When a H interstitial in hexagonal BN (at the measured lattice, charge 0, spin 1/2, about C3v symmetry, nucleus: B with 3 N at 1.44 to 1.45 Å, 2.94 Å from the atom with the most spin, mean of 6 alike) is calculated with DD-PBE0 on HSE06 geometries (remark: this charge is never the stable one), the ¹¹B isotropic HFCC is -4.04 MHz, the A_dip(¹¹B) (A∥ = A_iso + 2A_dip) is 0.69 MHz, the nuclear quadrupole coupling constant of ¹¹B is 3.69 MHz and the spin-up minus spin-down electron count in the atom's Voronoi cell is 0.005 electrons.